Simulation summary

crystal; symmetry; functional; electron effective mass [m0]
LaLuAl2O6; I-42m; PBE; 0.76
orthorhombic Al2InAs3; C222; PBEsol; 0.08